- Tl2HfBr5I in I4mm: rev-vdW-DF2 calculated electronic band gap 2.46 eV
- Rh6CoNiAl8 in I4/mmm, +3% biaxial strain in the (001) plane: AM05 calculated electronic band gap 0.00 eV
- ordered GaSe0.5S0.5 in P2/m, +1% uniaxial strain along [010]: PBEsol calculated electronic band gap 1.24 eV
- Sm4SbSe3 in I4/mmm, -3% biaxial strain in the (001) plane, other dimensions held: HSE06 calculated electronic band gap 0.00 eV
- Cu9ZnGa2 in P4/mmm: LDA calculated electronic band gap 0.00 eV
- SnMg2F6 in P-62m, -0.5% uniaxial strain along [0001]: PBE0@PBE calculated electronic band gap 5.84 eV
- C4Cl3CoO4Si in R3, -1.5% uniaxial strain along [11-20]: rVV10 calculated electronic band gap 3.36 eV
- Cd3SnO in Pm-3m: optB88-vdW calculated electronic band gap 0.00 eV
- Ti3Mo4 in I4/mmm, +1.6% biaxial strain in the (001) plane: r2SCAN calculated electronic band gap 0.00 eV
- Co4Ni5Pt in Amm2: PBEsol+DMFT calculated electronic band gap 0.00 eV
- CdCoAl4O8 in F-43m: HSE06 calculated electronic band gap 4.48 eV
- IrMn8 in I4/mmm, on the lattice of IrNi8: optB88-vdW calculated electronic band gap 0.00 eV
- AuCl3 in P21/c: evGW0@r2SCAN calculated electronic band gap 3.53 eV
- RuSb in Pnma: LDA calculated electronic band gap 0.00 eV; vs experiment: band gap = 0 eV (a metal, no gap)
- Cu3Al3SiSe8 in P-4: HSE06 calculated electronic band gap 2.62 eV
- ZrNbSe4 in P2/m, -1.5% uniaxial strain along [001]: r2SCAN+rVV10 calculated electronic band gap 0.00 eV